Calculated properties

r2SCAN with HSE06's shift predicts that Ge0.13Nb0.1Al0.05Te0.72O2.02 glass (remark: a learned potential made the glass) has a calculated E_Tauc of 3.77 eV and a n(633 nm) of 2.117.
r2SCAN+rVV10 predicts that Si0.59Li0.3B0.11O1.5 glass (remark: a learned potential made the glass) has an average distance between bonded atoms of 1.718 Å and a ΔE_form of -2.82 eV atom⁻¹.
r2SCAN with HSE06's shift gives amorphous Si77Ca23 oxynitride with 18% N (remark: a learned potential made the glass) a calculated E_Tauc of 5.82 eV and a n(633 nm) of 1.643.
r2SCAN with HSE06's shift predicts that Si0.69Mg0.31O1.69 glass (remark: a learned potential made the glass) has a calculated E_Tauc of 6.11 eV and a n(633 nm) of 1.530.
r2SCAN+rVV10 gives yttrium silicon oxynitride glass (Y0.8Si0.2O1.328N0.181) (remark: a learned potential made the glass) a ρ of 4.746 g/cm^3, a Young modulus of 111 GPa, a mean coordination of the cations of 5.76, an average distance between bonded atoms of 2.220 Å and a ΔE_form of -3.41 eV atom⁻¹.
r2SCAN with HSE06's shift predicts that amorphous In65Ge30Ga5 oxide (remark: a learned potential made the glass) has a n(633 nm) of 2.011.
r2SCAN with HSE06's shift gives Al0.41Ba0.3Hf0.29O1.49 glass (remark: a learned potential made the glass) a calculated E_Tauc of 5.53 eV and a n(633 nm) of 1.809.
r2SCAN+rVV10 predicts that amorphous As25Te57Se18 (remark: a learned potential made the glass) has a ρ of 5.302 g/cm^3, a Young modulus of 17.2 GPa, a mean coordination of 2.32, an average distance between bonded atoms of 2.645 Å and a ΔE_form of 0.0903 eV atom⁻¹.
r2SCAN with HSE06's shift gives Hf0.64La0.18Y0.11Al0.07O1.82 glass (remark: a learned potential made the glass) a calculated E_Tauc of 5.57 eV and a n(633 nm) of 2.038.
r²SCAN predicts that zirconium hafnium oxide glass (Zr0.89Hf0.11O2) (remark: a learned potential made the glass) has an ε(0) of 24.7.
r2SCAN with HSE06's shift predicts that amorphous Al45B27Si23Ba5 oxide (remark: a learned potential made the glass) has a calculated E_Tauc of 6.49 eV and a n(633 nm) of 1.565.
r²SCAN gives aluminum zirconium oxynitride glass (Al0.8Zr0.2O1.265N0.223) (remark: a learned potential made the glass) an ε(0) of 11.7.
r²SCAN gives amorphous In52Zn25Sn13Mg10 oxide (remark: a learned potential made the glass) an ε(0) of 13.9.
r2SCAN with HSE06's shift predicts that Se0.41Si0.33Ge0.26 glass (remark: a learned potential made the glass; this method failed a lab check: Tauc gap, between like materials) has a calculated E_Tauc of 1.28 eV.
r²SCAN gives Hf0.56La0.27Si0.17O1.86 glass (remark: a learned potential made the glass) an ε(0) of 17.3.
r²SCAN gives Ta0.68Si0.24La0.08O2.3 glass (remark: a learned potential made the glass) an ε(0) of 15.7.